DFT results

Compound; Case; Functional; Remark; ΔE_rxn of O vacancy filling (½N2 reference, charge 0 → -1, E_F = E_C, negative when favored) [eV]; ΔE_rxn of O vacancy filling (½N2 reference, charge +2 → -1, E_F = E_C, negative when favored) [eV]
O-site N dopant in a-InGaZnO4 (3 K/ps quench); threefold O site in the pristine host, with Zn at 1.99 Å and In at 2.03 and 2.05 Å; HSE06 (relaxed in HSE06); "a learned potential made the glass; not checked against measurements, and a related check on crystals missed; one site in one model"; 1.02; 0.09